CoHf₂ (Pnma, orthorhombic) | r²SCAN | color coordinate L* 76 | a* 1 | CIE b* -3 | chroma in the CIE L*a*b* colour space 3
Cs2SiTe4 (C2/m) | r²SCAN+rVV10 | B/G ratio 2.51 | speed of sound (longitudinal) 2.15 km s⁻¹ | transverse sound velocity 1.10 km s⁻¹ | average elastic wave velocity v_m 1.23 km s⁻¹ | Debye temp. 105 K | minimum lattice thermal conductivity 0.20 W m-1 K-1
Ca3BeON2 (P4/mmm) | r²SCAN | electronic band gap at the r2SCAN level without SOC 1.73 eV
La4Zn3In (R-3m) | r²SCAN | net spin moment 0.00 μB/atom